Computed values

compound & system & theory & remark & log10 of net reaction events per site per second at 150 °C, disregarding competing reactions & log10 of net reaction events per site per second at 250 °C, disregarding competing reactions & log10 of net reaction events per site per second at 350 °C, disregarding competing reactions \\
\hline
TiN(111) surface with a full O monolayer at bulk-continuation N sites, one in three O present as O-H & reaction O-H* + Hf(NMe2)4 → O-Hf(NMe2)3* + HNMe2 (Hf(NMe2)4 = tetrakis(dimethylamido)hafnium) at a full inhibitor layer of 3-hexyne (bound by hexyne + H* → C6H11*; 3.1 per nm²), A = 1.62 nm², P = 10 Pa & transition-state theory on optB88-vdW//r²SCAN+rVV10 & not checked against measurements; from a constrained structure, not a true saddle; the final products' energy is unknown; with estimated vibrations & -65.7 & -54.2 & -46.3 \\
non-crystalline SiO$_2$ with 4.1 surface OH groups per square nanometer & reaction O-H* + GaMe3 → O-GaMe2* + CH4 (GaMe3 = trimethylgallium) at a full inhibitor layer of (dimethylamino)trimethylsilane (bound by SiMe3(NMe2) + H* → SiC3H9* + C2H7N; 2.8 per nm²), A = 1.45 nm², P = 10 Pa & transition-state theory on rev-vdW-DF2//r²SCAN+rVV10 & not checked against measurements; one patch of a glass that a learned potential made; the slab has a lower form; with estimated vibrations & -17.5 & -14.8 & -12.9 \\
clean ruthenium (0001) surface & reaction Hf(NMe2)4 → Hf(NMe2)3* + NMe2* (Hf(NMe2)4 = tetrakis(dimethylamido)hafnium) at a full inhibitor layer of 1,3-diisopropylimidazol-2-ylidene (bound by IiPr → C9H15N2* + ½ H2; 1.9 per nm²), A = 1.57 nm², P = 10 Pa & transition-state theory on optB88-vdW//r²SCAN+rVV10 & not checked against measurements; from a constrained structure, not a true saddle; the final products' energy is unknown; with estimated vibrations & -55.9 & -46.5 & -40.1 \\
non-crystalline HfO$_2$ with 6.7 surface OH groups per square nanometer & reaction O-H* + HfCl4 → O-HfCl3* + HCl at a full inhibitor layer of phenylphosphonic acid (bound by PhPO3H2 + OH* → PC6H5O3* + H* + H2O; 3.3 per nm²), less one molecule per cell,, A = 1.19 nm², P = 10 Pa & transition-state theory on r²SCAN+rVV10 & not checked against measurements; from a constrained structure, not a true saddle; one patch of a glass that a learned potential made; the true top may be higher; with estimated vibrations & -1.1 & 1.5 & 1.7 \\